Q: What does MACE-MPA-0 (machine-learned potential) give for NiMo3 [#10]?
A: The shear modulus (VRH average) is 70.87 GPa, the aggregate Young's modulus Y (VRH) is 193.9 GPa, the Hill-averaged Poisson ratio is 0.368, the longitudinal wave velocity of the polycrystalline aggregate is 5.859 km s⁻¹, the polycrystalline transverse sound velocity is 2.676 km s⁻¹ and the θD from the mean sound velocity is 367.9 K.

Task: estimate the MACE-MPA-0 (machine-learned potential) result for VTiSi [#216] (remark: doubtful: the cell is unstable against strain in DFT).
Answer: shear modulus (VRH average) 15.82 GPa, aggregate Young's modulus Y (VRH) 45.33 GPa, elastic stiffness constant C11 127.6 GPa, elastic stiffness constant C12 103.8 GPa, elastic stiffness constant C44 19.16 GPa and Hill-averaged Poisson ratio 0.432